Simulation summary

| Compound | Symmetry | Theory | Position of the hole polaron level relative to the valence band edge [eV] | STH binding energy [eV] |
|---|---|---|---|---|
| lithium metaplumbate | C2/c, no. 15 | r2SCAN | 1.29 | 0.359 |
| BaZn$_{2}$O$_{3}$ (barium zinc oxide) | Immm, no. 71 | r2SCAN | 1.03 | 0.097 |